{"compound": "bare GaSb(110)", "system": "etch step *SbH + HF(g) → F (on 1 Ga) + *SbH-H (HF splitting its H-F bond; once the site has reacted with 1 HF), 1.58 nm² cell", "method": "r2SCAN+rVV10", "remark": "charges from the smooth valence density", "Σq_Bader (gas-derived atoms, TS) [e]": -0.59, "total Bader charge Q of the gas-derived atoms in the adsorbed-product structure [e]": -0.97}
{"compound": "NH₂-terminated α-cristobalite SiO₂(101) at 4.9 NH₂ nm⁻²", "system": "etch step (*O)3Si(NH2) + HF(g) → (*O)2SiF(NH2) + *OH (HF breaking the Si-O back bond), 1.63 nm² surface cell", "method": "r2SCAN+rVV10", "remark": "the surface is metastable, as it has a lower form; charges from the smooth valence density", "total Bader charge Q of the gas-derived atoms in the adsorbed-product structure [e]": -0.17}
{"compound": "GaN(10-10), with one F on each top Ga and one H on each top N", "system": "etch step *GaF + HCl(g) → *GaF-Cl + H (on 1 N) (HCl splitting its H-Cl bond), 0.99 nm² cell", "method": "r2SCAN+rVV10", "remark": "charges from the smooth valence density", "Σq_Bader (gas-derived atoms, TS) [e]": -0.16, "total Bader charge Q of the gas-derived atoms in the adsorbed-product structure [e]": -0.19}